First-principles data

formula	space group	method	result
tetragonal HfIr<sub>4</sub>Sc<sub>3</sub>	I4/mmm, #139	r2SCAN meta-GGA	occupation n_3d per Sc atom 1.8; scandium 3d band centre (filled states only, Fermi level at zero) -3.28 eV; occupation n_5d per Hf atom 3.0; hafnium 5d band centre (filled states only, Fermi level at zero) -3.73 eV; occupation n_5d per Ir atom 8.1; iridium 5d band centre (filled states only, Fermi level at zero) -3.39 eV
tetragonal CuFe<sub>3</sub>Pd<sub>4</sub>	I4/mmm, #139	r2SCAN meta-GGA	occupation n_3d per Fe atom 6.5; iron 3d band centre (filled states only, Fermi level at zero) -3.51 eV; occupation n_4d per Pd atom 9.3; palladium 4d band centre (filled states only, Fermi level at zero) -3.48 eV; occupation n_3d per Cu atom 9.8; copper 3d band centre (filled states only, Fermi level at zero) -2.61 eV